DFT-r2SCAN predicts that polar o-phase (Pca21) ZrO2 containing uncompensated O vacancies at a site concentration of 1.56% (clamped to the polar phase's (001) plane at +2% biaxial strain, in its own lowest orientation, Zr32O63 cell) (remark: not checked against measurements) has a shortest pseudocubic lattice parameter of 5.013 Å, a middle pseudocubic lattice parameter of 5.174 Å and a longest edge of the pseudocubic cell of 5.390 Å.